We ran the study of a defect (r²SCAN, against HSE06's band edges, with one trapped carrier's self-interaction removed) on the Si_{P} defect in zinc-blende AlP [F-43m, No. 216] and found that its mid-gap defect formation energy in the most favourable chemical-potential limit is 1.37 eV.
We ran the study of a defect (r²SCAN, against HSE06's band edges) on the O_{i} defect in CdAg2SiS4 [Pmn2_1, No. 31] and found that its mid-gap defect formation energy in the most favourable chemical-potential limit is 2.40 eV and its formation energy of the interstitial with the Fermi level at midgap, referenced to the pure element is -0.88 eV.
When vanadium substituting for silicon in moissanite-6H (SiC) is calculated with the study of a defect (r²SCAN, against HSE06's band edges), the mid-gap defect formation energy in the most favourable chemical-potential limit is 2.71 eV.
We ran the study of a defect (r²SCAN, against HSE06's band edges) on the O_{i} defect in PdGe64 [R-3m, No. 166] and found that its mid-gap defect formation energy in the most favourable chemical-potential limit is 0.97 eV and its formation energy of the interstitial with the Fermi level at midgap, referenced to the pure element is -1.76 eV.
We ran the study of a defect (r²SCAN+rVV10, against HSE06's band edges) on the Rh_{Ta} defect in TaBa3As3O [Pnma, No. 62] and found that its mid-gap defect formation energy in the most favourable chemical-potential limit is 2.77 eV and its defect formation energy E_f (most stable site, E_F at mid-gap, growth conditions favoring the defect) is 2.77 eV.
We ran the study of a defect (r²SCAN, against HSE06's band edges) on the N_{O} defect in Li2O [Pnma, No. 62] and found that its mid-gap defect formation energy in the most favourable chemical-potential limit is 0.34 eV.
We ran the study of a defect (r²SCAN, against HSE06's band edges) on the Cu_{i} defect in AlGa2InO6 [C2/c, No. 15] and found that its mid-gap defect formation energy in the most favourable chemical-potential limit is 1.55 eV and its formation energy of interstitial Cu at mid-gap, referenced to elemental Cu is 1.55 eV.
We ran the study of a defect (r²SCAN, against HSE06's band edges) on the Ta_{Mo} defect in Mo4Y2O15 [P2_1/c, No. 14] and found that its mid-gap defect formation energy in the most favourable chemical-potential limit is 2.33 eV.
When the As_{Se} defect in Na3SbSe3 [P2_13, No. 198] is calculated with the study of a defect (r²SCAN+rVV10, against HSE06's band edges), the mid-gap defect formation energy in the most favourable chemical-potential limit is 1.19 eV.
We ran the study of a defect (r²SCAN, against HSE06's band edges) on interstitial H in BaSn3O4 [P-62c] and found that its mid-gap defect formation energy in the most favourable chemical-potential limit is 1.35 eV.
We ran the study of a defect (r²SCAN, against HSE06's band edges) on the H_{i} defect in Ti3Zr2Pb5O15 [Pmm2, No. 25] and found that its mid-gap defect formation energy in the most favourable chemical-potential limit is 0.35 eV.
When the F_{i} defect in PdSi64 [P-43m, No. 215] is calculated with the study of a defect (r²SCAN, against HSE06's band edges), the mid-gap defect formation energy in the most favourable chemical-potential limit is 2.03 eV and the formation energy of the interstitial with the Fermi level at midgap, referenced to the pure element is -2.20 eV.